Within DFT-r2SCAN, the Cu interstitial (Cu_i) in ordered Ga0.875Al0.125As in F-43m (ordered alloy) (remark: the guest may have taken a host atom's site) is found to have a distance from the Cu atom to its nearest neighbour, As (charge -1) of 2.29 Å.
Within r2SCAN on r2SCAN+rVV10 geometries, an S atom (bonded to O and Cl, and to O of the surface; accepting an H bond from O) of intact adsorbed SOCl2 on hydroxylated m-HfO2(-111) with terminal and bridging OH coverages of 2.3 and 2.3 nm⁻² (adsorbed at an areal density of 0.76/nm²) (remark: partly dissociated, with a bond stretched by over 18%; at best metastable, as a reacted form is lower) is found to have a Bader charge of S (ground state) of 2.14 e.
Within RPBE, ordered Ta-for-Mo substitution (1 per 16 Mo sites) in Mo in Im-3m (uncharged Mo15Ta ordered cell, symmetry Pm-3m, pulled along [100] under uniaxial stress) is found to have a true tensile stress (at 15% tensile strain) of 26.2 GPa.
Dissolved Na in Nb4N3 in I4/mmm (rich limits set by the pure elements or spontaneous vacancies, ignoring other compounds) was studied in RPBE on r2SCAN geometries (remark: not checked against measurements), where its equilibrium activation energy of diffusion as an interstitial, from its most stable site (Nb-rich) equals 8.49 eV and its equilibrium activation energy of diffusion as an interstitial, from its most stable site (N-rich) equals 9.87 eV.
An interstitial nitrogen atom paired with a substitutional phosphorus atom on the ruthenium site in Ru in P6_3/mmc (cell with 96 lattice sites, defect–defect distance 3.50 Å, 1 bridging host atom, N 6-fold coordinated to Ru) was studied in DFT-r2SCAN (remark: not checked against measurements; the interaction reaches far, so further shells and periodic images may matter), where its binding energy (positive if they attract) equals 0.130 eV.
the gas-phase silylation reaction NbBr5 + SiH2Cl2 → Nb(SiHCl2)Br4 + HBr was studied in ωB97X-D3(BJ), where its H-Br distance (new bond in the second product) equals 1.42 Å and its H-Br Mayer bond order (new bond in the second product) equals 0.99.
In_Hf near the a-HfO2/a-InGa3Zn2O8 interface (layer: amorphous HfO2, distance from interface 2: 2.2 Å, bonded atoms: 6 O) was studied in HISS (remark: one site in one model; a metastable level in HSE06; the same calculation in HSE06 missed its lab check), where its transition level above valence band of amorphous InGa3Zn2O8 (0/-1) equals 1.43 eV.
A Li–F defect pair (Li_Ga–F_i) in wurtzite GaN in P6_3mc (charge -2, spin 1/2, about Cs symmetry, nucleus: F with 1 Li at 1.76 Å, part of the defect, 2.18 Å from the atom with the most spin) was studied in PBEsol on HSE06 geometries (remark: in a test radical the isotropic part was over 25% off the all-electron value), where its isotropic ¹⁹F hyperfine coupling a equals 182 MHz and its axial ¹⁹F hyperfine coupling b (A∥ = a + 2b) equals 203 MHz.
Within r2SCAN+rVV10, molybdenum sulfide (MoS2) in P6_3/mmc (2H phase, sheared along [1-100] on (0001), remaining stresses zero) is found to have a volume change (at 5.7% shear strain) of 0.6 %, a volume change (at 6.1% shear strain) of 0.7 % and a volume change (at 7% shear strain) of 0.8 %.
the aqueous cleavage of the Si-N bond of Si(NH2)2-NH in the ring Si(NH2)2NH(SiH2NH)3 (a cluster model of silicon nitride) by HF with H3O⁺ (3 further explicit waters, etchant at 1 mol/L, its parts already together, associative path) was studied in PBE0-D3(BJ)/SMD//B3LYP-D4 (remark: this method missed its lab check; another path, with a much lower barrier, may be taken instead; ωB97M-V's Si-N barriers are far below those from measured etch rates), where its Gibbs energy barrier at 25 °C (largest rise from the reactants or any minimum reached first) equals 43.5 kJ/mol and its log10 of the Eyring rate per bond in s⁻¹ (25 °C, 1 mol/L of preassociated etchant) equals 5.2.
Si-substituted GaP (F-43m, 3.12% Si occupancy on the P site, 7.7×10²⁰ cm⁻³) (neutral dopants arranged periodically, fixed undoped r2SCAN cell, without spin-orbit interaction) was studied in LAK on r2SCAN geometries (remark: the same calculation in HSE06 missed its lab check), where its optical effective mass of the holes equals 0.493 m_e and its unscreened plasma energy equals 1.47 eV.
SiO2 in P4_12_12 (α-cristobalite type, shear plane (010), shear direction [100], other stresses relaxed to zero) was studied in DFT-r2SCAN (remark: past the first instability in r2SCAN), where its strain normal to the plane (at 56% shear strain) equals -13.8 %.
Within r2SCAN molecular dynamics, one impact of a neutral 25 eV Ar atom on adsorbate-free amorphous Al2O3 (θin = 0°, aimed 0.1 Å from the topmost atom, here O, along a line 0.10 Å from O in the top level and 1.49 Å from Al 0.5 Å below the top level, surface at 0 K, depth below the host's top atom, negative if above) (remark: the total energy wasn't well conserved; one trajectory, not a mean; a learned potential made the glass) is found to have a kinetic energy of the slab (at 62.6 fs) of 13.27 eV, a kinetic energy of the slab (at 103.8 fs) of 10.33 eV, a kinetic energy of the slab (at 146.3 fs) of 10.66 eV, a kinetic energy of the slab (at 186.8 fs) of 9.17 eV, a kinetic energy of the slab (at 261.4 fs) of 8.21 eV and a kinetic energy of the slab (at 297.4 fs) of 7.39 eV.
Within DFT-r2SCAN, the Cl interstitial (Cl_i) in molybdenum silicide (Mo3Si) in Pm-3n (p(HCl) = p(H2) = 1 bar, assuming no compound formation) (remark: not checked against measurements) is found to have a log10 of the solubility in Cl atoms per host atom (100 °C) of -121.6, a log10 of the solubility in Cl atoms per host atom (400 °C) of -69.6 and a log10 of the solubility in Cl atoms per host atom (800 °C) of -45.4.
Within transition-state theory with Eckart tunneling on PBE0-D3(BJ)//ωB97X-D3(BJ), the gas-phase formation of Mo(NH2NH)I3 and HI from MoI4 and N2H4 by protonolysis (remark: the same calculation in ωB97M-V missed its lab check on rates) is found to have a log10 of the rate constant in cm³ molecule⁻¹ s⁻¹ (100 °C, high-pressure limit) of -11.6, a log10 of the rate constant in cm³ molecule⁻¹ s⁻¹ (200 °C, high-pressure limit) of -12.1, a log10 of the rate constant in cm³ molecule⁻¹ s⁻¹ (300 °C, high-pressure limit) of -12.3 and a log10 of the rate constant in cm³ molecule⁻¹ s⁻¹ (400 °C, high-pressure limit) of -12.5.
Within rev-vdW-DF2//r2SCAN+rVV10, the reaction Cl* + SiMe3* → SiMe3Cl (ligand's removal by a reducing agent's fragment; following SiMe3Cl → SiMe3* + Cl*; the grafted Si is bonded to three Ta of the surface) on Ta(110) clean surface (1.23 nm² slab cell) (remark: not checked against measurements; its electronic state is in doubt) is found to have a reaction energy (to the adsorbed products, before desorption) of 1.86 eV and a desorption energy of the gaseous product of 0.63 eV.
The reaction HBr(g) → HBr(surface, split or whole) on initially bare hexagonal La2O3(0001), after adsorbing 1.7 HBr per nm² (1.20 nm² cell) was studied in rev-vdW-DF2//r2SCAN+rVV10 (remark: not checked against measurements), where its mean reaction energy (from zero up to this coverage) equals -1.91 eV and its mean reaction energy (from 0.8 per nm² up to this coverage) equals -2.04 eV.
the reaction Ir(MeCp)(cod)* → Ir(cod)* + (MeCp)* on Ir(111) precovered with 5.6 NH per nm² (1.61 nm² cell, cod: 1,5-cyclooctadiene) was studied in harmonic transition-state theory on rev-vdW-DF2 (remark: this method missed its lab check on clean surfaces' barriers; the layer has a lower arrangement that the search missed; the search may have missed a lower arrangement of the layer; DFT didn't follow the whole path; may be too fast, as any rise to the separated fragments isn't counted), where its log10 of the forward rate constant in s⁻¹ (200 °C) equals -8.2, its log10 of the forward rate constant in s⁻¹ (300 °C) equals -4.7, its log10 of the forward rate constant in s⁻¹ (400 °C) equals -2.2 and its log10 of the reaction probability per collision from the gas (300 °C, if the layer doesn't block it) equals -13.8.
a free-standing (111) film of 6 cation layers cut from monoclinic (P21/c) HfO2 (bare, doped with 2 Y for Hf and 1 O vacancy per 49 Å² cell, dopants in the second cation layer) was studied in r2SCAN on r2SCAN+rVV10 geometries (remark: the same calculation in r2SCAN+rVV10 missed its lab check), where its segregation energy from the film's middle (negative if favorable) equals -0.586 eV per Y.
Within DFT-HSE06, a C–O defect pair (C_B–O_N) in BN in F-43m (most stable configuration of each charge state) (remark: not checked against measurements) is found to have a relaxation volume (charge 0) of 1.5 Å³, a slope of the formation energy with tensile biaxial strain in the (001) plane (charge 0) of -59 meV/%, a slope of the formation energy with tensile strain under uniaxial stress along [110] (charge 0, minimum over orientations) of -120 meV/% and a slope of the formation energy with tensile strain under uniaxial stress along [110] (charge 0, maximum over orientations) of 61 meV/%.
lanthanum rhodium germanide (La3Rh4Ge4) in Immm (crystal structure from r²SCAN, cell edges a, b, c in order of increasing length) was studied in DFT-PBEsol, where its product ρλ of resistivity and mean free path (constant mean free path, along a) equals 16.5 ×10⁻¹⁶ Ω m², its product ρλ of resistivity and mean free path (constant mean free path, along b) equals 20.2 ×10⁻¹⁶ Ω m², its product ρλ of resistivity and mean free path (constant mean free path, along c) equals 42.8 ×10⁻¹⁶ Ω m² and its product ρλ of resistivity and mean free path (constant mean free path, from the conductivity's mean over directions) equals 22.5 ×10⁻¹⁶ Ω m².
A C atom (in C4H13N2Si; bonded to 3 H and N; one of 4 alike) of the adsorbed product of the step SiH(NMe2)3 → SiH(NMe2)2* + NMe2* on pristine wurtzite ZnO(10-10) (adsorbed at an areal density of 0.75/nm²) was studied in PBEsol ΔSCF on r2SCAN+rVV10 geometries (remark: its lab check passed, but had no case like this; the product may have lower forms), where its core-level C 1s binding energy (from the vacuum level of the adsorbate-free surface, calibrated to one measured line) equals 291.69 eV.
A Ga–Ti defect pair (Ga_Hf–Ti_Hf) in ordered Hf0.5Zr0.5O2 in Pc (chemically ordered alloy, most stable configuration at every charge state) was studied in DFT-r2SCAN (remark: the pair may not be bound; the supercell may bias an open shell's anisotropy; not checked against measurements), where its lowest principal value of the elastic dipole (positive if it expands the crystal) (charge -3, Fermi level at the valence band top) equals 0.9 eV, its middle principal value of the elastic dipole (positive if it expands the crystal) (charge -3, Fermi level at the valence band top) equals 6.3 eV and its highest principal value of the elastic dipole (positive if it expands the crystal) (charge -3, Fermi level at the valence band top) equals 11.5 eV.
Within ωB97M-V/SMD//B3LYP-D4, the aqueous cleavage of the Zn-Te bond of Zn(OH)(H2O)2-TeH (a cluster model of ZnTe) by HBr (3 further explicit waters, etchant at 1 mol/L, its parts already together, a path on which the metal first binds the new group) (remark: this method missed its lab check; the change with temperature is unreliable; the metal has fewer neighbors than in many solids, so may react far more easily than its film; the metal may hold too few waters; ωB97M-V's barriers on metals are below measured ones) is found to have a Gibbs energy barrier at 80 °C (largest rise from the reactants or any minimum reached first) of 43.8 kJ/mol and a log10 of the Eyring rate per bond in s⁻¹ (80 °C, 1 mol/L of preassociated etchant) of 6.4.
Within r2SCAN+rVV10, the reaction W-O + H2 → W-H + H-O of one molecule with one W-O bond in amorphous phase of WO3 (avg. over 3 typical bond sites) (remark: barely checked against measurements; a learned potential made the glass; its cells are open ones, with large voids; probably about 0.2 eV too low, to judge by coupled cluster on molecules; the search is unsure in glasses with a metal; reducing the cations instead may be far more favourable; at some sites the attacked bond doesn't fully break) is found to have a transition-state energy (relative to the free gas and the empty glass) of 1.72 eV.
Within DFT-r2SCAN, the 18 non-hydroxyl O atoms (those within 4 Å of the defect) at an O vacancy holding two H (charge +2; as one H on metal and a hydroxyl; the missing O was bonded to 2 In and 1 Ga; nearest metals Ga at 1.9 Å, In at 2.2 Å, In at 2.2 Å, In at 3.4 Å and In at 3.7 Å) in amorphous oxide of In and Ga in the atomic ratio 2:1 (remark: not checked against measurements; a learned potential made the glass; without the cell's charged background, about 0.2 eV higher per unit of positive charge) is found to have a mean initial-state O 1s binding-energy shift (relative to the same atoms without the defect) of 0.15 eV.
one bromine atom introduced into the amorphous W2N structure (mean across simulation boxes, uncorrected for zero-point motion) was studied in RPBE on rescaled r2SCAN geometries (remark: not checked against measurements; the glass itself settled at a site, which makes this unsure; a most stable site has a host atom moved to another place, and a lower one may have been missed; a site's energy may be too low, if the glass itself settled; a learned potential made the glass), where its solution energy at the most stable site (per atom, from Br2 gas) equals 1.41 eV.
Within B3LYP-D4/C-PCM, the transition state in the aqueous oxidation of the Si-Si bond of SiH3-SiH3 (a cluster model of silicon) by Cl2 (3 further explicit waters, etchant at 1 mol/L, one-step oxidation; at this point: Si-O forms, Si-Cl forms, Si-Si breaks, Cl-Cl breaks and 2 H transfers) is found to have a Si-Si distance (bond to the leaving group) of 2.491 Å, a magnitude of the imaginary frequency of 227 cm-1, a Si-O distance (forming bond) of 2.556 Å and an angle between the forming bond and the bond to the leaving group of 165 degrees.
A Zn atom (bonded to 4 O; 3.89 Å from the defect) at an O vacancy (charge +2; the missing O was bonded to 1 In, 2 Ga and 1 Zn; nearest metals Ga at 2.1 Å, Ga at 2.3 Å, In at 2.7 Å, Ga at 3.0 Å and Zn at 3.0 Å) in amorphous phase of In-Ga-Zn-O with 2:1:1 cation stoichiometry was studied in DFT-r2SCAN (remark: not checked against measurements; a learned potential made the glass; includes a lasting rearrangement of the glass; without the cell's charged background, about 0.2 eV higher per unit of positive charge; with the core hole its sign may differ), where its initial-state Zn 1s binding-energy shift (relative to its element's mean in the defect-free film) equals -0.12 eV and its initial-state Zn 1s binding-energy shift (relative to the same atom without the defect) equals 0.05 eV.
a bilayer of GaSe-type Ga2SSe (S-Ga-Ga-Se from the bottom) on SnS2 midway between AbC AccA and AbC BaaB stacking (site order bottom to top, uppercase = anion, coherently strained layers) was studied in optB86b-vdW (remark: not checked against measurements; sensitive to the choice of valence shells), where its energy relative to AbC AccA stacking equals 16.35 meV per unit cell and its interlayer spacing between the facing atomic planes equals 3.166 Å.
Within r2SCAN+rVV10//rev-vdW-DF2, the reaction 2 Ni(acac)2(g) + 7 Al(CH3)3(g) → Ni2Al3(s) + 4 Al(acac)(CH3)2(g) + 13/4 C2H4(g) + 13/2 CH4(g) (acac: acetylacetonate) (remark: this method missed its lab check, putting depositions too far uphill) is found to have an electronic reaction energy of -13.24 eV, a reaction free energy with each gas at 1 bar (200 °C) of -14.55 eV, a reaction free energy with each gas at 1 bar (300 °C) of -14.85 eV and a reaction free energy with each gas at 1 bar (400 °C) of -15.13 eV.
A Si atom (bonded to 4 N at 1.70 to 1.90 Å; 5.1 Å from the defect's centre; 2.4 Å into the amorphous Si3N4 from the interface) at a Si dangling bond (backed by three N) with Al in place of the Si (charge -1; spin moment 1 μB; 2.1 Å into the amorphous Si3N4 from the interface) in a stack of Si3N4 capped with SiO2 was studied in DFT-HSE06 (remark: one small model of the interface), where its intrinsic-atomic-orbital (IAO) charge of Si (ground state) equals 1.48 e.